Calculated properties

crystal, case, theory, remark, electronic energy of TS1 (Si–F bond formation) relative to the isolated reactants [kJ/mol]
the aqueous cleavage of the Si-Si bond of SiF3-Si(SiH3)2GeH3 (a cluster model of SiGe) by HF2⁻, "3 further explicit waters, etchant at 1 mol/L, associative path", ωB97M-V/SMD//B3LYP-D4, "this method missed its lab check; no saddle was found, so a constrained structure stands in for it", -38.1